Computed values

Crystal & Space group & Theory & E$_f$ [eV per atom] \\
\hline
MgPtBr4 & P-42c & DFT-HSE06 & -0.94 \\